[DFT (LDA)] CdTe [P63/mmc, #194]: density of electronic states g(E) within roughly 0.2 eV on either side of the Fermi level = 0.277 states/eV per atom, mean magnitude of the group velocity on the Fermi surface = 4.577 10⁵ m/s
[rSCAN] AgMgBi [F-43m, #216], at p = 3 GPa: density of electronic states g(E) within roughly 0.2 eV on either side of the Fermi level = 0.170 states/eV per atom, mean magnitude of the group velocity on the Fermi surface = 8.669 10⁵ m/s
[DFT (r2SCAN)] ScCu2 [P6/mmm, #191]: density of electronic states g(E) within roughly 0.2 eV on either side of the Fermi level = 0.675 states/eV per atom, mean magnitude of the group velocity on the Fermi surface = 4.798 10⁵ m/s, Drude plasma energy ħω_p averaged over directions = 5.640 eV, ωp (basal plane) = 6.182 eV, free-carrier plasma energy in the c direction = 4.358 eV, direction-averaged resistivity scaling figure of merit (ρ0λ) = 8.982 10⁻¹⁶ Ω m²
[BEEF-vdW] CuAsS [Pmn21, #31]: density of electronic states g(E) within roughly 0.2 eV on either side of the Fermi level = 0.344 states/eV per atom
[revTPSS] HfNbP [P-62m, #189]: density of electronic states g(E) within roughly 0.2 eV on either side of the Fermi level = 0.966 states/eV per atom
[HSEsol+SOC] Au3In [P63/mmc, #194]: density of electronic states g(E) within roughly 0.2 eV on either side of the Fermi level = 0.298 states/eV per atom
[MS-B86bl] Si3C [Pmn21, #31], (100)-plane biaxial strain: -1%: density of electronic states g(E) within roughly 0.2 eV on either side of the Fermi level = 0.055 states/eV per atom, strain-induced change in total energy = 3.306 meV per atom, average in-plane normal stress (+ tensile, − compressive) = -3.533 GPa
[hybrid DFT (HSE06)] BaRuIrGe2 [I-4m2]: density of electronic states g(E) within roughly 0.2 eV on either side of the Fermi level = 0.302 states/eV per atom, G_VRH = 60.80 GPa, E_Hill = 143.6 GPa, C11 = 207.4 GPa, C12 = 59.34 GPa, C13 = 36.60 GPa
[DFT-PBEsol] ordered Hf1.5Ti0.5Pd [P4mm, #99]: density of electronic states g(E) within roughly 0.2 eV on either side of the Fermi level = 0.656 states/eV per atom, G_VRH = 62.60 GPa, E_Hill = 164.8 GPa, C11 = 237.1 GPa, C12 = 97.16 GPa, C13 = 126.0 GPa
[DFT-PBEsol] ordered Si2.5Ge1.5C [Cm, #8]: density of electronic states g(E) within roughly 0.2 eV on either side of the Fermi level = 0.095 states/eV per atom
[DFT (LDA)] A15 V3Rh (remark: doubtful: the average over energy may be far from the value at the Fermi level itself, and can even change the other way): density of electronic states g(E) within roughly 0.2 eV on either side of the Fermi level = 0.783 states/eV per atom
[DFT-PBEsol] BaZnGa2Al [I-4m2, #119], -1% [001] uniaxial strain: density of electronic states g(E) within roughly 0.2 eV on either side of the Fermi level = 0.341 states/eV per atom, strain-induced change in total energy = 0.515 meV per atom, uniaxial stress (tension positive) = -0.741 GPa
[MS2] MgZnGa [P63/mmc, #194]: density of electronic states g(E) within roughly 0.2 eV on either side of the Fermi level = 0.311 states/eV per atom
[DFT-PBEsol] Sc2HfCu [P4/mmm, #123]: density of electronic states g(E) within roughly 0.2 eV on either side of the Fermi level = 1.018 states/eV per atom, mean magnitude of the group velocity on the Fermi surface = 2.798 10⁵ m/s
[hybrid DFT (HSE06)] Zr2Ni2Sn [Cmmm], +0.75% biaxial strain in the (010) plane: density of electronic states g(E) within roughly 0.2 eV on either side of the Fermi level = 0.456 states/eV per atom, strain-induced change in total energy = 1.573 meV per atom, average in-plane normal stress (+ tensile, − compressive) = 1.844 GPa
[hybrid DFT (HSE06)] La6Cu3Ni [Amm2, #38], +1% [010] uniaxial strain: density of electronic states g(E) within roughly 0.2 eV on either side of the Fermi level = 0.802 states/eV per atom, strain-induced change in total energy = 0.372 meV per atom, uniaxial stress (tension positive) = 0.487 GPa
[HSE12s] Ag2CuRu [I-4m2, #119]: density of electronic states g(E) within roughly 0.2 eV on either side of the Fermi level = 0.275 states/eV per atom, near-EF spin polarization = -33.32 %, max. atomic spin moment ms = 2.229 μB
[BEEF-vdW] Hf2TaSe4Te2 [P3m1]: density of electronic states g(E) within roughly 0.2 eV on either side of the Fermi level = 0.390 states/eV per atom
[DFT (r2SCAN)] Y2Ni2Ga [Immm, #71], (001)-plane biaxial strain: -0.75%: density of electronic states g(E) within roughly 0.2 eV on either side of the Fermi level = 0.640 states/eV per atom, strain-induced change in total energy = 0.884 meV per atom, average in-plane normal stress (+ tensile, − compressive) = -1.042 GPa
[hybrid DFT (HSE06)] HfRh2Zn [Fm-3m, #225]: density of electronic states g(E) within roughly 0.2 eV on either side of the Fermi level = 0.122 states/eV per atom
[DFT-PBEsol] SbSO [I4/mmm], +2% uniaxial strain along [110], other dimensions held: density of electronic states g(E) within roughly 0.2 eV on either side of the Fermi level = 0.114 states/eV per atom, strain-induced change in total energy = 4.398 meV per atom, uniaxial stress (tension positive) = 3.922 GPa
[rSCAN] HfAgZn2 [F-43m, #216]: density of electronic states g(E) within roughly 0.2 eV on either side of the Fermi level = 0.332 states/eV per atom, mean magnitude of the group velocity on the Fermi surface = 7.277 10⁵ m/s
[DFT-PBEsol] Y2CoAl3 [Cm, #8]: density of electronic states g(E) within roughly 0.2 eV on either side of the Fermi level = 0.803 states/eV per atom, G_VRH = 36.06 GPa, E_Hill = 94.92 GPa, Drude plasma energy ħω_p averaged over directions = 3.188 eV, direction-averaged resistivity scaling figure of merit (ρ0λ) = 15.79 10⁻¹⁶ Ω m², Poisson's ratio (Voigt–Reuss–Hill average) = 0.316
[DFT (LDA)] ZrAl3-type Pd3In [I4/mmm], -1% uniaxial strain along [001]: density of electronic states g(E) within roughly 0.2 eV on either side of the Fermi level = 0.398 states/eV per atom
[DFT-PBEsol] PbBeSnTe3 [Imm2, #44]: density of electronic states g(E) within roughly 0.2 eV on either side of the Fermi level = 0.147 states/eV per atom
[HSE06+D3(BJ)] TiMo2S5Se [P3m1, #156]: density of electronic states g(E) within roughly 0.2 eV on either side of the Fermi level = 0.110 states/eV per atom
[hybrid DFT (HSE06)] Ti2PdNiZn2In2 [P-4m2]: density of electronic states g(E) within roughly 0.2 eV on either side of the Fermi level = 0.351 states/eV per atom
[HISS] ScGe [Cmcm, #63], +3% shear deformation between [001] and [100]: density of electronic states g(E) within roughly 0.2 eV on either side of the Fermi level = 0.365 states/eV per atom, mean magnitude of the group velocity on the Fermi surface = 6.211 10⁵ m/s, strain-induced change in total energy = 5.854 meV per atom, stress in shear = 3.320 GPa
[SG4] ZrPS [P4/nmm, #129]: density of electronic states g(E) within roughly 0.2 eV on either side of the Fermi level = 0.324 states/eV per atom
[AM05] Ru3Mo3N4 [P4mm, #99]: density of electronic states g(E) within roughly 0.2 eV on either side of the Fermi level = 0.766 states/eV per atom, near-EF spin polarization = 2.57 %, max. atomic spin moment ms = 0.406 μB
[DFT (LDA)] SbGaN2 [R3m, #160]: density of electronic states g(E) within roughly 0.2 eV on either side of the Fermi level = 0.220 states/eV per atom
[DFT (r2SCAN)] Ag3Al [I4/mmm, #139]: density of electronic states g(E) within roughly 0.2 eV on either side of the Fermi level = 0.297 states/eV per atom, mean magnitude of the group velocity on the Fermi surface = 12.03 10⁵ m/s, Drude plasma energy ħω_p averaged over directions = 8.754 eV, ωp (basal plane) = 8.879 eV, free-carrier plasma energy in the c direction = 8.499 eV, direction-averaged resistivity scaling figure of merit (ρ0λ) = 8.481 10⁻¹⁶ Ω m²